Calculated properties

When F$_6$HfRa [R$\bar{3}$m, No. 166] is calculated with r2SCAN, the energy above hull is 0.0 meV/atom, the cohesive energy is 5.78 eV/atom, the density is 6.63 g/cm³ and the formation energy with spin-orbit coupling is -4.137 eV/atom.
When N$_5$Np$_2$Sr$_2$ [Ima2, No. 46] is calculated with r2SCAN, the theoretical band gap is 1.0 eV.
We ran r2SCAN on Au$_2$Mg$_2$Sr [P4/mmm, No. 123] and found that its theoretical band gap is 0.0 eV.
When C20H13ClO2S [P-1] is calculated with r2SCAN+rVV10, the nearest neighbours (C–H) is 1.08 Å, the nearest neighbours (C–O) is 1.36 Å, the nearest neighbours (C–C) is 1.38 Å, the nearest neighbours (O–S) is 1.49 Å and the nearest neighbours (C–Cl) is 1.74 Å.